Calculated properties

At the HSE06+D3(BJ) level, an ultrathin sheet of In2AlGaSe2Te2 (remark: doubtful) shows a valence band maximum below the vacuum level of 6.10 eV.

According to DFT (PBE), a sheet of HfSeO (+2% biaxial strain in its plane) (remark: doubtful) has a valence band maximum below the vacuum level of 3.86 eV.

At the DFT (PBEsol) level, an ultrathin sheet of PtSe2 (+2% in-plane uniaxial strain perpendicular to the shortest lattice vector) shows a valence band maximum below the vacuum level of 5.69 eV.

At the DFT (LDA) level, an ultrathin sheet of GeS (+2.4% in-plane uniaxial strain perpendicular to the shortest lattice vector) shows a valence band maximum below the vacuum level of 4.83 eV.

At the hybrid DFT (HSE06) level, an ultrathin sheet of WS2 (both in-plane lattice constants changed by -1%) shows a valence band maximum below the vacuum level of 6.16 eV.

At the WC level, an ultrathin sheet of Ge2SSe (both in-plane lattice constants changed by +1%) shows a valence band maximum below the vacuum level of 4.70 eV.

At the DFT (PBE) level, a sheet of SnSe (+1.5% biaxial strain in its plane) shows a valence band maximum below the vacuum level of 4.54 eV.

According to DFT (PBE), an ultrathin sheet of GaSbSTe2 (remark: doubtful) has a valence band maximum below the vacuum level of 6.11 eV.

At the HSEsol level, an ultrathin sheet of PtS2 shows a valence band maximum below the vacuum level of 7.03 eV.

According to PBE+D3(BJ), an ultrathin sheet of Ga4N3Cl3 (uniaxial ε = -2% along the shortest lattice translation) (remark: doubtful) has a valence band maximum below the vacuum level of 6.44 eV.

At the DFT (LDA) level, an ultrathin sheet of GeSb2SeTe3 (ε = +1% along the shortest lattice translation, zero transverse strain) (remark: doubtful) shows a valence band maximum below the vacuum level of 5.25 eV.

At the hybrid DFT (HSE06) level, a sheet of SnGeSSe (remark: doubtful) shows a valence band maximum below the vacuum level of 4.85 eV.

At the DFT (LDA) level, an ultrathin sheet of ScSb3Se3Te3 (remark: doubtful) shows a valence band maximum below the vacuum level of 5.28 eV.

According to DFT (PBEsol), an ultrathin sheet of InGaSSe (both in-plane lattice constants changed by -1.5%) (remark: doubtful) has a valence band maximum below the vacuum level of 5.44 eV.

According to HSE06@PBE, an ultrathin sheet of Bi2InSb3S9 (remark: doubtful) has a valence band maximum below the vacuum level of 5.97 eV.

According to DFT (PBEsol), an ultrathin sheet of In2TeSe (both in-plane lattice constants changed by +3%) (remark: doubtful) has a valence band maximum below the vacuum level of 5.76 eV.